Computed values

PBEsol run on (110) MnFePdNi surface [P4mm], 5.7 Å film finished: mean density of states in a window of roughly ±0.2 eV centred on EF = 0.811 states/eV per atom, spin polarization ratio near the Fermi energy = -50.92 %, largest atomic spin magnetic moment = 3.847 Bohr magnetons
PBE run on (100) TaMoN surface [P4/nmm], 7.7 Å film finished: mean density of states in a window of roughly ±0.2 eV centred on EF = 0.685 states/eV per atom
PBE run on (11-20) TaMoCN surface [P3m1], 7.3 Å film finished: mean density of states in a window of roughly ±0.2 eV centred on EF = 0.411 states/eV per atom
PBE run on (100) LaNi₂P₂ surface [I4/mmm], 4.0 Å film finished: mean density of states in a window of roughly ±0.2 eV centred on EF = 0.556 states/eV per atom